Calculated properties

At the EAM (force field) level, CoCuNi (100) in C2/m, no. 12 (film 6.1 angstroms in thickness) shows a surface energy of 1.91 J/m².